Crystal  Space group  System  Method  Remark  v$_L$ (polycrystal) [km s⁻¹]  v$_t$ (polycrystal) [km s⁻¹]  Debye characteristic temperature from elastic data [K]
Fe$_4$Ni$_3$Mn  Pmmm  -  PBEsol  doubtful  6.346  3.623  543.5
Ti2Rh2CoCuAl2  P-4m2  -  r²SCAN  -  6.323  3.341  466.1
ordered NbVRuAl$_{0.75}$Ga$_{0.25}$  P-43m  -  PET-OMat-S (machine-learned potential)  -  6.220  3.357  449.5
TiTaMo4  F-43m  -  SevenNet-0 (machine-learned potential)  -  4.771  1.622  212.6
Rh$_7$Al  Fm-3m  -  GFN1-xTB (tight binding)  -  5.306  3.016  418.9
BaLuTe$_2$H  P4/mmm  on the lattice of BaLuTe2F  HSE06  -  3.401  2.027  213.3
V$_2$FeIr$_3$  Cmmm  -  r²SCAN  doubtful  5.485  3.088  429.5
Mn$_8$N  Fm-3m  -  MACE-MPA-0 (machine-learned potential)  -  5.567  2.837  428.6
pyrite-type CoPS  -  -  PET-OMAD-S (machine-learned potential)  -  7.654  4.625  652.5
Fe$_3$Pt$_8$  C2/m  -  PBEsol  -  4.517  2.237  308.3
La$_2$BiTe  Cmme  -  PBEsol  -  3.553  1.940  198.9
Sr$_2$LuFeO$_6$  Fm-3m  -  MACE-MPA-0 (machine-learned potential)  not the ground state  5.705  3.158  442.6
Fe$_3$Co$_2$PtNi$_2$  Fmmm  -  r²SCAN  doubtful: it relaxed to a cell whose proportions differ from the given one's by over 8%  5.439  2.797  408.5
Pb$_6$SiO$_8$  F-43m  -  SevenNet-0 (machine-learned potential)  -  2.350  1.308  158.2
ordered NiIr$_2$Ga$_{0.5}$Al$_{0.5}$  P4/mmm  -  PBEsol  -  4.855  2.302  328.1
Sr$_3$SnS$_4$  Pm-3m  -  PET-MAD-S 1.6 (machine-learned potential)  -  4.960  2.881  317.6